Simulation summary

| Crystal | Symmetry | Method | Result |
|---|---|---|---|
| Nb3NiAl2N | Fd-3m | r2SCAN | avg. Bader vol. (Nb) 15.1 Å^3; avg. Bader vol. (Ni) 20.8 Å^3; avg. Bader vol. (Al) 10.2 Å^3; avg. Bader vol. (N) 9.8 Å^3 |
| Pb$_4$BiO$_4$(PO$_4$) | P$\bar{1}$ | r²SCAN+rVV10 | C45 1.2 GPa; C46 2.4 GPa; C56 -1.5 GPa |
| KTlCoCl$_4$ | P2$_1$/m | r²SCAN+U+rVV10 shifted to the HSE06 gap | refractive index n along [010] at λ = 589 nm 1.81; refractive index n at 40° from [100] (λ = 589 nm) 1.84; 589 nm refractive index for polarization 19° off the c-axis 1.85 |
| TaNi$_4$Al$_5$ | P4/mmm | r2SCAN | electric field gradient V$_{zz}$ at Ta 17.4 ×10²¹ V/m²; tantalum electric field gradient (EFG) asymmetry parameter 0.00; magnitude of C$_Q$(Ta) 1332 MHz; highest NQR transition frequency for Ta 285 MHz |
| ZrRuSn | P$\bar{6}$2m | r2SCAN | mean ε2 over 800–2500 nm (interband only, no Drude term) 16 |
| LaNb2N4 | Cmcm | r2SCAN | interband ε$_2$ at 0.5 eV 1.0; interband ε$_2$ at 0.75 eV 1.9; interband ε$_2$ at 1 eV 3.6; interband ε$_2$ at 1.25 eV 6.0; interband ε$_2$ at 1.5 eV 8.8; interband ε$_2$ at 2 eV 9.7 |
| CsCuTcBr$_6$ | P312 | r²SCAN+rVV10 | electric field gradient V$_{zz}$ at Cs -7.45 ×10²¹ V/m²; cesium electric field gradient (EFG) asymmetry parameter 0.01; magnitude of C$_Q$(Cs) 0.618 MHz; highest NQR transition frequency for Cs 0.132 MHz; electric field gradient V$_{zz}$ at Cu 0.90 ×10²¹ V/m²; copper electric field gradient (EFG) asymmetry parameter 0.01 |
| half-Heusler ScPdBi | - | r2SCAN | 3d orbital population per Sc atom (occupied states) 1.7; occupied Sc 3d band centre relative to the VBM -2.47 eV; 4d orbital population per Pd atom (occupied states) 9.3; occupied Pd 4d band centre relative to the VBM -4.04 eV; 6s orbital population per Bi atom (occupied states) 1.7; occupied Bi 6s band centre relative to the VBM -11.80 eV |